Simulation summary

We ran MS-PBEl on cubic K₂RbAsF₆ in No. 225 and found that its formation energy is -2.37 eV/atom. When monoclinic In₂TiTe₃ in No. 11 is calculated with r2SCAN+rVV10, the formation energy is -0.51 eV/atom. We ran r2SCAN+D3(BJ) on rhombohedral C₄F₆ in No. 166 (at a pressure of 3 GPa) (remark: doubtful) and found that its average electron effective mass is 3.97 mₑ. When Os2Ir in C2/m (on the lattice of Fe2Ir) is calculated with r2SCAN (remark: doubtful: a control may not isolate what it is meant to, or may not be quite as described), the electronic density of states near the Fermi level (within about 0.2 eV) is 0.701 states/eV per atom. We ran PBEsol on HgCoS2 in P63/mmc (on the lattice of AuCoS2) and found that its electronic density of states near the Fermi level (within about 0.2 eV) is 0.447 states/eV per atom. We ran SevenNet-l3i5 (machine-learned potential) on cubic Pd₃Al₇ in No. 229 and found that its lowest ω_opt(Γ) (< 0 if imaginary) is 52.45 cm-1. We ran HSE06 on trigonal RbAlSe₂O₈ in No. 164 (remark: doubtful: it includes the strain energy of another functional's geometry) and found that its formation energy is -1.39 eV/atom. When rhombohedral La₆IrO₁₂ in No. 148 is calculated with SevenNet-l3i5+D3(BJ) (machine-learned potential), the shear modulus (VRH average) is 44.73 GPa, the aggregate Young's modulus Y (VRH) is 119.4 GPa, the elastic stiffness constant C11 is 177.6 GPa, the elastic stiffness constant C12 is 95.58 GPa, the elastic stiffness constant C13 is 84.21 GPa and the elastic stiffness constant C33 is 198.7 GPa. When monoclinic carborundum in No. 11 (at a pressure of 2.5 GPa) is calculated with r2SCAN, the electronic density of states near the Fermi level (within about 0.2 eV) is 0.135 states/eV per atom. We ran r2SCAN on orthorhombic Ag₂Li₂TiS₄ in No. 39 (remark: doubtful: it includes the strain energy of another functional's geometry) and found that its E − E(I-42m ordering) is -19.30 meV per atom. We ran r2SCAN on tetragonal Hf₉Pd₁₁ in No. 87 and found that its atomic volume is 17.9 Å^3/atom. When Ge3Sn8C in P3m1 (+1.5% biaxial strain in the (0001) plane) is calculated with rMS-RPBEl, the electronic density of states near the Fermi level (within about 0.4 eV) is 0.166 states/eV per atom. When UO2Br in Cmcm (+2.4% uniaxial strain along [100], other dimensions held) is calculated with vdW-DF2, the net magnetization is 0.25 μB per atom. When trigonal Ru₂Ga₂Ge in No. 164 (in the unit cell of Co₂Ga₂Ge) is calculated with PBEsol, the electronic density of states near the Fermi level (within about 0.2 eV) is 0.406 states/eV per atom. When tetragonal Bi₃O₄At in No. 123 is calculated with PET-MAD-S 1.6 (machine-learned potential), the elastic stiffness constant C44 is 26.34 GPa, the ν (Hill average) is 0.263, the polycrystalline longitudinal sound velocity is 3.532 km s⁻¹, the aggregate shear-wave velocity V_S is 2.002 km s⁻¹ and the elastic-constant Debye temperature T_D is 245.0 K. When Ag7Ga2 in P-3m1 is calculated with HSE06, the electronic density of states near the Fermi level (within about 0.2 eV) is 0.227 states/eV per atom. When CrV2MoN4 in P-3m1 (+2% biaxial strain in the (0001) plane, other dimensions held) is calculated with r2SCAN, the electronic density of states near the Fermi level (within about 0.2 eV) is 0.379 states/eV per atom, the strain energy per atom is 16.95 meV per atom and the mean in-plane stress (negative in compression) is 15.09 GPa. We ran TASK on trigonal ZrTaGaC in No. 164 (P-3m1 atomic arrangement with 0% mixed pairs) and found that its calculated band-gap energy is 0.00 eV. When Sn5Zn2Se3Te4 in Imm2 is calculated with PET-MAD-S 1.6 (machine-learned potential), the atomic volume is 28.7 Å^3/atom. We ran r2SCAN on tetragonal Ti₃NbRu₂ in No. 123 (in the unit cell of Ti₃NbCo₂) and found that its elastic stiffness constant C33 is 338.4 GPa, its elastic stiffness constant C44 is 102.2 GPa, its ν (Hill average) is 0.315, its polycrystalline longitudinal sound velocity is 6.716 km s⁻¹, its aggregate shear-wave velocity V_S is 3.488 km s⁻¹ and its elastic-constant Debye temperature T_D is 477.8 K. We ran r2SCAN on Li2Cd2PSb in R3m and found that its atomic volume is 21.8 Å^3/atom. When V4CrS4 in I4/m is calculated with optPBE-vdW, the calculated band-gap energy is 0.00 eV. We ran r2SCAN on monoclinic Si₂CGe in No. 12 (remark: doubtful: a label or description may not fit the structure that was computed) and found that its calculated band-gap energy is 0.00 eV. When orthorhombic MgHgZnTe₃ in No. 44 (+3.6% shear, axes [010] and [001]) is calculated with vdW-DF-C09, the calculated band-gap energy is 0.75 eV.